With the study of a defect (r2SCAN+rVV10, against HSE06's band edges, with one trapped carrier's self-interaction removed), we obtain for Hg replacing Al in Al2 Ge1 Te1 (I-42d) a defect formation energy for a midgap Fermi level, minimized over the allowed atomic chemical potentials of 0.83 eV.

Calculations on Sb on Ge's site in Ge4Se9 (Pca21) with the study of a defect (r2SCAN+rVV10, against HSE06's band edges) yield a defect formation energy for a midgap Fermi level, minimized over the allowed atomic chemical potentials of 0.93 eV.

Calculations on interstitial Cl in YSc2N3 (P-3m1) with the study of a defect (r2SCAN, against HSE06's band edges) yield a defect formation energy for a midgap Fermi level, minimized over the allowed atomic chemical potentials of 8.36 eV.

With the study of a defect (r2SCAN+rVV10, against HSE06's band edges), we obtain for Na replacing Cd in Ag1 Al1 Cd2 Te4 (I-42m) a defect formation energy for a midgap Fermi level, minimized over the allowed atomic chemical potentials of 0.42 eV.